Simulation summary

Q: What does transition-state theory on rev-vdW-DF2//r2SCAN+rVV10 give for the etch step F2(g) → F (on a further Si and a further Si) + F (on a further Si), with the surface's Si-Si parted (the first reaction of F2 near the Si-Si back bond of (*Si)SiF3; once the site has reacted with 2 F2; Ge in place of one of the site's Si neighbours) on Si(100)-(2×1), with one F on each dimer atom (1.18 nm² cell) (remark: r2SCAN+rVV10 missed its lab check on barriers; another bond may react more easily; the saddle may be that of another motion)?
A: The log10(rate/s⁻¹) per free site, from the gas at 1 Torr and 25 °C is 3.1, the log10(rate/s⁻¹) per free site, from the gas at 1 Torr and 250 °C is 3.1, the log10(rate/s⁻¹) per free site, from the gas at 1 Torr and 600 °C is 3.3 and the log10 of the rate constant (s⁻¹) from the adsorbed state at 25 °C is 11.0.

Q: What does transition-state theory on ωB97M-V//r2SCAN+rVV10 give for the reaction O-HfCl3* + HCOOH → O-HfCl2(O2CH)* + HCl (co-reactant's ligand exchange; following O-H* + HfCl4 → O-HfCl3* + HCl; the grafted Hf is bonded to one O and one OH of the surface) on α-cristobalite SiO2(101) with 4.9 single Si-OH groups per nm² (1.63 nm² cell) (remark: r2SCAN+rVV10 missed its lab check on barriers; the products lie above the transition state; the saddle may be that of another motion)?
A: The log10(rate/s⁻¹) per free site from the gas at 1 Torr, 200 °C is 1.8, the log10(rate/s⁻¹) per free site from the gas at 1 Torr, 300 °C is 1.7, the log10(rate/s⁻¹) per free site from the gas at 1 Torr, 400 °C is 1.6, the log10 of the rate constant in s⁻¹ from the adsorbed state at 100 °C is 0.1, the log10 of the rate constant in s⁻¹ from the adsorbed state at 200 °C is 2.9 and the log10 of the rate constant in s⁻¹ from the adsorbed state at 300 °C is 4.6.